We ran HSE06 on r2SCAN geometries on an O atom (bonded to 1 In and 3 Zn; 2.98 Å from the defect) at an O vacancy holding one H (charge +1; as H on metal; the missing O was bonded to 1 In, 1 Ga and 2 Zn; nearest metals Ga at 1.9 Å, In at 2.2 Å, Zn at 2.3 Å, Zn at 2.5 Å and Zn at 3.6 Å) in amorphous InGaZnO4 (cooled at 270 K/ps) (remark: such values missed their lab check; a learned potential made the glass; includes a lasting rearrangement of the glass) and found that its ¹⁷O C_Q is -0.82 MHz.